[hybrid DFT (HSE06)] β-silicon nitride, O dopant on a N site, N site, CN = 3 (Si), d_avg = 1.73 Å, M = 0 μB (q = +1), 1 μB (q = 0) (remark: one charge is never the lowest (negative U)): total mass-weighted distortion ΔQ (+1/0) = 6.13 amu^½ Å, peak atomic displacement for the +1/0 charge-state pair = 1.10 Å
[HISS] diamond cubic Si (Fd-3m), Ge on Si's site next to a vacancy of Si, net spin 1 μB at charge +1 and 0 μB at charge 0 (remark: the spin is unsure): total mass-weighted distortion ΔQ (+1/0) = 6.93 amu^½ Å, peak atomic displacement for the +1/0 charge-state pair = 0.53 Å
[DD-r2SCAN] 4H-silicon carbide, B interstitial, spin-polarized, total moment 0 μB at charge state +3 and 1 μB at charge state +2, not the lowest-energy structure but a metastable one at charge state +3: total mass-weighted distortion ΔQ (+3/+2) = 0.85 amu^½ Å, peak atomic displacement for the +3/+2 charge-state pair = 0.15 Å
[DFT (r2SCAN)] baddeleyite-type hafnium dioxide, H interstitial paired with a Sr dopant on a Hf site, total magnetization (μB): 0 for q = +1, 1 for q = 0 (remark: one charge is never the lowest (negative U)): total mass-weighted distortion ΔQ (+1/0) = 5.43 amu^½ Å, peak atomic displacement for the +1/0 charge-state pair = 0.54 Å
[hybrid DFT (HSE06)] sapphire (aluminium oxide), H interstitial, total magnetization (μB): 0 for q = +1, 1 for q = 0 (remark: one charge is never the lowest (negative U)): total mass-weighted distortion ΔQ (+1/0) = 2.19 amu^½ Å, peak atomic displacement for the +1/0 charge-state pair = 1.00 Å
[DFT (r2SCAN)] zinc-blende SiGe, Mn dopant on a Si site, atomically ordered alloy, net magnetization 2 μB/cell (q = +1), 3 μB/cell (q = 0) (remark: may be a broken-symmetry spin state; one charge would lose its carrier to a band): total mass-weighted distortion ΔQ (+1/0) = 0.55 amu^½ Å, peak atomic displacement for the +1/0 charge-state pair = 0.02 Å
[hybrid DFT (HSE06)] near-interfacial V_O in an amorphous Al2O3/InGa3Zn2O8 bilayer, both layers amorphous, mixed Ga/Zn coordination (2 Ga, 2 Zn), 5.0 Å inside a-InGa3Zn2O8 from interface 2 (remark: one site in one model; one charge is only metastable; the glass itself may hold the carrier; not converged with the cell's size; a lower structure may be missing; this method missed its lab check; includes rebonding): mass-weighted distortion ΔQ (+2/0) = 20.7 amu^½ Å
[hybrid DFT (HSE06)] gallium(III) nitride (GaN), Ge dopant on a N site, spin-polarized, total moment 1 μB at charge state +4 and 2 μB at charge state +3, not the lowest-energy structure but a metastable one at charge state +4 (remark: it has rearranged away from the named sites; one charge is never the lowest (negative U); the same atoms are lower as another defect; the spin is unsure): total mass-weighted distortion ΔQ (+4/+3) = 7.11 amu^½ Å, peak atomic displacement for the +4/+3 charge-state pair = 0.71 Å
[hybrid DFT (HSE06)] IGZO (InGaZnO4) (No. 10), O vacancy defect paired with a Sn dopant on a Ga site, ordered cation arrangement, at the O site with 1 Ga and 3 In nearest neighbours, mean distance 2.15 Å, net magnetization 0 μB in charge state +3 and 1 μB in charge state +2, metastable structure in charge state +2 (remark: one charge is never the lowest (negative U); the pair isn't bound at some charges): total mass-weighted distortion ΔQ (+3/+2) = 6.83 amu^½ Å, peak atomic displacement for the +3/+2 charge-state pair = 0.65 Å
[DD-r2SCAN] alpha-quartz silicon dioxide (No. 154), Cu interstitial, spin-polarized, total moment 1 μB at charge state +2 and 0 μB at charge state +1, not the lowest-energy structure but a metastable one at charge state +1: total mass-weighted distortion ΔQ (+2/+1) = 8.48 amu^½ Å, peak atomic displacement for the +2/+1 charge-state pair = 0.92 Å
[DFT (r2SCAN)] germanium (Ge), C interstitial, total magnetization (μB): 0 for q = 0, 1 for q = -1 (remark: the spin is unsure): total mass-weighted distortion ΔQ (0/-1) = 8.88 amu^½ Å, peak atomic displacement for the 0/-1 charge-state pair = 0.69 Å
[hybrid DFT (HSE06)] O vacancy near the interface of SiO2 on the (0001) and (000-1) faces of 4H-SiC, 2.6 Å into a-SiO2 from interface 1 (a-SiO2 on Si-face (0001) 4H-SiC), 2 Si neighbors (remark: one site in one model; a metastable level; the carrier is trapped on other atoms nearby; not converged with the cell's size; this method missed its lab check; includes rebonding): mass-weighted distortion ΔQ (+2/+1) = 3.2 amu^½ Å
[DFT (r2SCAN)] β-Ga2O3 (C2/m), interstitial C, net spin 1 μB at charge -1 and 0 μB at charge -2: total mass-weighted distortion ΔQ (-1/-2) = 1.92 amu^½ Å, peak atomic displacement for the -1/-2 charge-state pair = 0.12 Å
[DFT (r2SCAN)] m-zirconium oxide, Re dopant on a Zr site, total magnetization (μB): 1 for q = +2, 2 for q = +1: total mass-weighted distortion ΔQ (+2/+1) = 1.72 amu^½ Å, peak atomic displacement for the +2/+1 charge-state pair = 0.09 Å
[DD-r2SCAN] aluminum nitride (AlN), Al vacancy defect paired with a Be dopant on an Al site, spin-polarized, total moment 1 μB at charge state +1 and 0 μB at charge state 0, not the lowest-energy structure but a metastable one at charge state +1 (remark: the same atoms are lower as another defect; may be a broken-symmetry spin state; the spin is unsure): total mass-weighted distortion ΔQ (+1/0) = 2.01 amu^½ Å, peak atomic displacement for the +1/0 charge-state pair = 0.45 Å
[hybrid DFT (HSE06)] an N dangling bond (backed by two Si and one Ga) near the interface of Si3N4 on the polar faces of GaN, 1.1 Å into the amorphous Si3N4 from interface 1, the Ga face, (0001), of GaN against Si3N4 (remark: one site in one model; this method missed its lab check; includes rebonding): mass-weighted distortion ΔQ (+1/0) = 3.7 amu^½ Å